Computed values

Calculations on gaseous FeCl2(CO)4 (name: tetracarbonyldichloroiron) with G0W0@ωB97X-D3(BJ)//ωB97X-D3(BJ) (remark: not checked against measurements) yield a binding energy of occupied level 1 counted down from the HOMO, degenerate levels counted once of 9.5 eV, a binding energy of occupied level 2 counted down from the HOMO, degenerate levels counted once of 10.6 eV, a binding energy of occupied level 3 counted down from the HOMO, degenerate levels counted once of 10.7 eV, a binding energy of occupied level 4 counted down from the HOMO, degenerate levels counted once of 11.4 eV, a binding energy of occupied level 5 counted down from the HOMO, degenerate levels counted once of 11.4 eV and a binding energy of occupied level 6 counted down from the HOMO, degenerate levels counted once of 12.1 eV.
With HSE06 on r2SCAN+rVV10 geometries, we obtain for monoclinic P21/c ZrO2 with 6.25% cation-site Ga doping and 1.56% of O sites vacant for charge compensation (epitaxially strained to the (001) plane of the polar phase at -1% biaxial strain, in its own lowest-energy orientation, single Zr30Ga2O63 SQS) (remark: not checked against measurements) a ΔE relative to the polar Pca2_1 film of -43.8 meV per formula unit.
With r2SCAN+rVV10, we obtain for a surface Zn atom (bonded to 3 F and O, and to O of the adsorbate; 1.3 Å below the adsorbate-free surface's top heavy atom) beside intact adsorbed acetic acid on fluorinated ZnO(10-10) (wurtzite) with F at 11.9 per nm² (adsorbed at an areal density of 0.75/nm²) (remark: the surface is metastable, as it has a lower form) a smallest bonded Zn–F distance of 1.96 Å, a longest Zn-F bond distance of 2.16 Å, a Zn–O bond length of 2.06 Å and an interatomic distance of the Zn-O bond (substrate to adsorbate) of 2.12 Å.
With r²SCAN, we obtain for O interstitial at a perfect basal screw dislocation in AlN (space group No. 186) (Burgers vector 1/3⟨11-20⟩, line along ⟨11-20⟩, core structure: shuffle set, in the middle of a six-membered ring, one defect per 12.4 Å of line) (remark: this method missed its lab check in Si; the core shifts or is rebuilt, so it depends on the defects' spacing) a binding energy to the dislocation in charge state 0 (positive = attractive) of 4.03 eV, a binding energy to the dislocation in charge state +1 (positive = attractive) of 3.98 eV and a binding energy to the dislocation in charge state -2 (positive = attractive) of 1.50 eV.
Calculations on Lu on Hf's site next to interstitial Cu in monoclinic HfO2 (space group P21/c) (charge +2, atom: O with 1 Cu at 1.82 Å, 2 Hf at 2.18 Å and 1 Lu at 2.30 Å, 1.8 Å from the defect) with r2SCAN ΔSCF (remark: such values missed their lab check) yield an O 1s BE shift due to initial-state effects, relative to the same lattice site in the pristine bulk of 1.65 eV.
With CCSD(T)//ωB97X-D3(BJ), we obtain for the gas-phase dissociative ionization e⁻ + WCl4Br → WCl4 + Br⁺ + 2 e⁻ (remark: not checked against measurements; some of this molecule's thresholds have a large triples correction) a minimum energy thermochemically required for the reaction at 0 K of 13.78 eV.
Calculations on the gas-phase dissociative electron attachment e⁻ + CrCp(CO)2(NO) → Cr(CO)2(NO) + Cp⁻ with B2GP-PLYP-D3(BJ)//ωB97X-D3(BJ) (remark: not checked against measurements; the double hybrid and the other functionals disagree) yield a minimum energy thermochemically required for the reaction at 0 K of 4.85 eV.
Calculations on an In atom (with a share of the trapped electrons; neighbours O at 2.04, 2.17, 2.27, 2.39 and 2.56 Å; nearest metal Ga at 2.90 Å; 1.94 Å from the defect) at an O vacancy (charge 0; the missing O was bonded to 3 In and 1 Ga; nearest metals Ga at 1.7 Å, In at 1.9 Å, In at 2.4 Å, In at 2.9 Å and In at 3.5 Å) in a-In–Ga–Zn–O with cation ratio In:Ga:Zn = 10:1:1 with r²SCAN (remark: such values missed their lab check, which had only other elements; a learned potential made the glass) yield a quadrupole coupling constant C_Q of ¹¹⁵In of -296 MHz and an electric field gradient asymmetry parameter of 0.31.
With LAK on r2SCAN geometries, we obtain for an O atom (bonded to 1 In, 1 Ga and 1 Zn; 2.75 Å from the defect) at interstitial H (charge -1; as a hydroxyl; nearest metals Zn at 2.5 Å, Zn at 2.6 Å, Ga at 2.7 Å, In at 2.7 Å and In at 2.8 Å) in a-In–Ga–Zn–O with cation ratio In:Ga:Zn = 5:1:6 (remark: such values missed their lab check; a learned potential made the glass; it may ionize in a larger cell; metals trap two of the electrons, and in HSE06 such forms are almost never as stable as charge +1; includes a lasting rearrangement of the glass) a C_Q(¹⁷O) of 3.33 MHz.
Calculations on gaseous ZnMe(OtBu) (name: (tert-butoxo)(methyl)zinc) with G0W0@ωB97X-D3(BJ)//ωB97X-D3(BJ) (remark: not checked against measurements) yield a binding energy of occupied level 14 counted down from the HOMO, degenerate levels counted once of 17.0 eV, a binding energy of occupied level 15 counted down from the HOMO, degenerate levels counted once of 17.0 eV, a binding energy of occupied level 16 counted down from the HOMO, degenerate levels counted once of 18.3 eV, a binding energy of occupied level 17 counted down from the HOMO, degenerate levels counted once of 22.2 eV, a binding energy of occupied level 18 counted down from the HOMO, degenerate levels counted once of 24.5 eV and a binding energy of occupied level 19 counted down from the HOMO, degenerate levels counted once of 29.5 eV.
With r2SCAN+rVV10, we obtain for single Y atom on freestanding pristine monolayer SnS2 in the 1T phase (remark: this method missed its lab check; may not be converged; a lower state that displaces an atom of the sheet isn't counted) an E_sheet + E_free atom − E_sheet+atom at the most stable site of 5.90 eV and an energy change on moving one Y atom from the bulk to its most stable site of -1.57 eV.
With r2SCAN+rVV10 with HSE06 band edges, we obtain for a substitutional As impurity at the Se site (AsSe) in ordered GeSe0.25S0.75 (space group No. 2) (ordered alloy, elemental reference states for all atomic chemical potentials) (remark: not checked against measurements) a defect formation energy at mid-gap of 0.89 eV and an equilibrium charge state for a mid-gap Fermi level of -1 e.